Crystal	Case	Functional	Remark	Ratio of step energies (this one's per length to that of the step along [1-10])
MoSi$_2$	[001]-oriented step edge on the (110) face, C11b type, unreconstructed surface, single-layer step	DFT-PBEsol	the same calculation in r2SCAN+rVV10 missed its lab check; not converged with the slab's thickness or the k-mesh	4.31